DFT results

amorphous gallium-zinc oxide (1:1 Ga:Zn), Ga atom (bonded to 4 O; 2.39 Å from the defect) at interstitial H (charge +1; as a hydroxyl; nearest metals Ga at 2.4 Å, Ga at 2.5 Å, Ga at 2.6 Å, Zn at 2.9 Å and Zn at 3.1 Å); LAK on r2SCAN geometries (remark: such values missed their lab check; a learned potential made the glass; includes a lasting rearrangement of the glass); ⁷¹Ga C_Q -25.7 MHz
amorphous gallium-zinc oxide (2:1 Ga:Zn), Ga atom (bonded to 4 O; 3.22 Å from the defect) at an O vacancy holding two H (charge 0; as two H on metals; the missing O was bonded to 3 Ga; nearest metals Ga at 1.8 Å, Ga at 2.1 Å, Ga at 2.2 Å, Zn at 3.4 Å and Ga at 3.5 Å); r²SCAN (remark: such values missed their lab check; a learned potential made the glass); ⁷¹Ga C_Q -12.4 MHz; EFG tensor asymmetry 0.26
amorphous indium-gallium oxide (1:5 In:Ga), Ga atom (bonded to 4 O; 3.81 Å from the defect) at interstitial H (charge +1; as a hydroxyl; nearest metals Ga at 2.5 Å, Ga at 2.6 Å, In at 2.8 Å, Ga at 2.8 Å and In at 2.9 Å); HSE06 on r2SCAN geometries (remark: such values missed their lab check; a learned potential made the glass; the sign means little, as η is near 1); ⁷¹Ga C_Q -16.4 MHz
amorphous indium-gallium oxide (1:1 In:Ga), Ga atom (bonded to 5 O at 1.85 to 2.20 Å), melt-quench model no. 6, without defects; HSE06 on r2SCAN geometries (remark: such values missed their lab check; a learned potential made the glass); ⁷¹Ga C_Q 22.8 MHz
amorphous gallium-zinc oxide (5:1 Ga:Zn), Ga atom (bonded to 4 O at 1.81 to 1.86 Å) (the highest in coupling of 3 such), melt-quench model no. 8, without defects; r²SCAN (remark: such values missed their lab check; a learned potential made the glass); ⁷¹Ga C_Q 10.6 MHz; EFG tensor asymmetry 0.76
amorphous Ga2O3, Ga atom (bonded to 6 O; to 5 O without the defect; 3.98 Å from the defect) at an O vacancy with one H 2.3 Å away (charge -1; as H on metal; the missing O was bonded to 3 Ga; the metals nearest to the vacant site are Ga at 1.0 Å, Ga at 1.7 Å, Ga at 3.0 Å, Ga at 3.5 Å and Ga at 3.6 Å); HSE06 on r2SCAN geometries (remark: such values missed their lab check; a learned potential made the glass; metals trap two of the electrons; includes a lasting rearrangement of the glass); ⁷¹Ga C_Q 16.4 MHz
a-In–Ga–Zn–O with cation ratio In:Ga:Zn = 2:3:1, Ga atom (bonded to 4 O; 3.86 Å from the defect) at an O vacancy with one H 3.4 Å away (charge -1; as H on metal; the missing O was bonded to 2 In, 1 Ga and 1 Zn; the metals nearest to the vacant site are In at 1.5 Å, In at 1.8 Å, In at 2.6 Å, In at 2.8 Å and Ga at 3.4 Å); HSE06 on r2SCAN geometries (remark: such values missed their lab check; a learned potential made the glass; metals trap two of the electrons, and in HSE06 such forms are almost never as stable as charge +1); ⁷¹Ga C_Q -20.7 MHz
amorphous InGaZnO4 of low density (4.75 g/cm³), Ga atom (bonded to 4 O; 2.99 Å from the defect) at an O vacancy (charge 0; the missing O was bonded to 2 In and 1 Ga; nearest metals In at 1.5 Å, Ga at 1.7 Å, Zn at 2.5 Å, In at 2.7 Å and Ga at 3.0 Å); HSE06 on r2SCAN geometries (remark: such values missed their lab check; a learned potential made the glass; includes a lasting rearrangement of the glass); ⁷¹Ga C_Q 12.5 MHz
a-In–Ga–Zn–O with cation ratio In:Ga:Zn = 1:4:1, Ga atom (bonded to 4 O at 1.81 to 1.89 Å), melt-quench model no. 6, without defects; HSE06 on r2SCAN geometries (remark: such values missed their lab check; a learned potential made the glass); ⁷¹Ga C_Q -11.9 MHz
amorphous indium-gallium oxide (2:1 In:Ga), Ga atom (neighbours O at 1.81, 1.86, 1.92 and 1.97 Å; nearest metal Ga at 2.85 Å; 3.72 Å from the defect) at an O vacancy (charge +2; the missing O was bonded to 2 In and 1 Ga; nearest metals Ga at 2.0 Å, In at 2.3 Å, In at 2.5 Å, Ga at 2.7 Å and In at 3.0 Å); r²SCAN (remark: such values missed their lab check; a learned potential made the glass); ⁷¹Ga C_Q -25.7 MHz; EFG tensor asymmetry 0.79
amorphous indium-gallium oxide (1:2 In:Ga), Ga atom (bonded to 5 O; 3.84 Å from the defect) at an O vacancy (charge 0; the missing O was bonded to 3 Ga; nearest metals Ga at 1.6 Å, Ga at 2.0 Å, Ga at 2.1 Å, In at 3.3 Å and Ga at 3.4 Å); HSE06 on r2SCAN geometries (remark: such values missed their lab check; a learned potential made the glass; includes a lasting rearrangement of the glass); ⁷¹Ga C_Q -9.3 MHz
amorphous gallium-zinc oxide (1:2 Ga:Zn), Ga atom (bonded to 4 O; 3.78 Å from the defect) at an O vacancy holding two H (charge +2; as one H on metal and a hydroxyl; the missing O was bonded to 4 Zn; nearest metals Zn at 1.8 Å, Zn at 1.9 Å, Zn at 2.1 Å, Zn at 2.4 Å and Zn at 3.4 Å); r²SCAN (remark: such values missed their lab check; a learned potential made the glass); ⁷¹Ga C_Q 22.0 MHz; EFG tensor asymmetry 0.38
a-In–Ga–Zn–O with cation ratio In:Ga:Zn = 1:3:2, Ga atom (neighbours O at 1.84, 1.87, 1.89 and 2.09 Å; H at 1.77 Å; nearest metal Zn at 2.93 Å; 1.77 Å from the defect) at interstitial H (charge -1; as H on metal; nearest metals Ga at 1.8 Å, In at 1.9 Å, Ga at 3.1 Å, Ga at 3.3 Å and Ga at 3.3 Å); LAK on r2SCAN geometries (remark: such values missed their lab check; a learned potential made the glass; usually not the lowest form at this charge; includes a lasting rearrangement of the glass); ⁷¹Ga C_Q -18.2 MHz; EFG tensor asymmetry 0.43